DFT results

Ge4SSe2Te in Pm, +0.75% biaxial strain parallel to (001) by hybrid DFT (HSE06) -> calculated smallest valence-to-conduction band gap at the same k-point 1.218 eV